{"formula": "BaGaSn", "sg": "P3m1, no. 156", "xc": "r2SCAN+rVV10", "share of sunlight that a flat surface absorbs [%]": 57, "plasmonic quality −ε1/ε2 at 633 nm": 0.00, "reflectance at 633 nm [%]": 49, "transmittance of daylight through a film 10 nm thick [%]": 35, "contrast of the reflectance between polarisations at 633 nm [points]": 19}
{"formula": "Na5Pb3Sb", "sg": "P63/mcm, no. 193", "xc": "r2SCAN", "share of sunlight that a flat surface absorbs [%]": 25, "plasmonic quality −ε1/ε2 at 300 nm": 0.56, "reflectance at 300 nm [%]": 46, "transmittance of daylight through a film 10 nm thick [%]": 35, "contrast of the reflectance between polarisations at 300 nm [points]": 22, "ratio of the second-greatest to the greatest of the three principal plasma energies": 0.68}
{"formula": "Nb2MoSn", "sg": "P42/mmc, no. 131", "xc": "r2SCAN", "share of sunlight that a flat surface absorbs [%]": 39, "plasmonic quality −ε1/ε2 at 633 nm": 0.00, "reflectance at 633 nm [%]": 56, "transmittance of daylight through a film 10 nm thick [%]": 16, "contrast of the reflectance between polarisations at 633 nm [points]": 1, "mean ε2 of the transitions between bands from 800 to 2500 nm": 52.5}
{"formula": "MgCuAl", "sg": "Cmcm", "xc": "r2SCAN", "share of sunlight that a flat surface absorbs [%]": 28, "plasmonic quality −ε1/ε2 at 250 nm": 1.24, "reflectance at 250 nm [%]": 64, "transmittance of daylight through a film 10 nm thick [%]": 12}
{"formula": "InNbS2", "sg": "P-6m2, no. 187", "xc": "r2SCAN+rVV10", "share of sunlight that a flat surface absorbs [%]": 52, "plasmonic quality −ε1/ε2 at 633 nm": 0.00, "reflectance at 633 nm [%]": 37, "transmittance of daylight through a film 10 nm thick [%]": 38, "contrast of the reflectance between polarisations at 633 nm [points]": 1, "ratio of the second-greatest to the greatest of the three principal plasma energies": 1}
{"formula": "CaPd2Tl", "sg": "Fm-3m", "xc": "r2SCAN", "share of sunlight that a flat surface absorbs [%]": 31, "plasmonic quality −ε1/ε2 at 633 nm": 0.97, "reflectance at 633 nm [%]": 64, "transmittance of daylight through a film 10 nm thick [%]": 49}
{"formula": "Zr3C2Bi2", "sg": "R-3m, no. 166", "xc": "r2SCAN+rVV10", "share of sunlight that a flat surface absorbs [%]": 43, "plasmonic quality −ε1/ε2 at 633 nm": 0.02, "reflectance at 633 nm [%]": 54}
{"formula": "BaZnSb2", "sg": "P4/nmm, no. 129", "xc": "r2SCAN+rVV10", "share of sunlight that a flat surface absorbs [%]": 54, "plasmonic quality −ε1/ε2 at 1550 nm": 1.49, "reflectance at 1550 nm [%]": 67, "transmittance of daylight through a film 10 nm thick [%]": 51, "contrast of the reflectance between polarisations at 1550 nm [points]": 60, "ratio of the second-greatest to the greatest of the three principal plasma energies": 1}